Relaxed structures from a DFT study of the gas-phase reaction MoH2Cp2 + Si(OH)(NH2)3 → MoH2(OSi(NH2)3)Cp + CpH; second reactant: a molecular model of a silanol on nitride, surface modeled: silicon nitride

They can include metastable forms and fragments. Learned potentials proposed many of the starting structures.

The reactants' complex (10 C, 19 H, 1 Mo, 3 N, 1 O and 1 Si atoms, singlet), relaxed in ωB97X-D3(BJ):
35
pbc="F F F"
Mo -1.485 0.292 -0.592
C -0.472 -1.662 -0.046
H 0.569 -1.884 -0.273
C -1.611 -1.913 -0.879
H -1.585 -2.372 -1.866
C -2.795 -1.505 -0.179
H -3.823 -1.6 -0.522
C -2.375 -1.016 1.093
H -3.029 -0.626 1.87
C -0.96 -1.112 1.175
H -0.339 -0.789 2.01
C -0.159 1.031 -2.275
H 0.879 0.728 -2.406
C -0.606 2.192 -1.581
H 0.034 2.898 -1.055
C -2.022 2.264 -1.676
H -2.647 3.04 -1.239
C -2.483 1.15 -2.433
H -3.516 0.95 -2.714
C -1.325 0.392 -2.81
H -1.327 -0.501 -3.432
H -2.527 1.199 0.348
H -0.538 1.114 0.522
N 4.447 0.338 1.229
H 4.684 1.209 0.784
H 5.145 0.038 1.888
Si 2.808 -0.129 1.388
N 1.837 0.359 2.73
H 1.466 1.298 2.742
H 2.099 0.066 3.66
N 2.852 -1.833 1.554
H 3.479 -2.393 1
H 2.057 -2.354 1.887
O 2.121 0.557 0.063
H 1.147 0.575 0.036
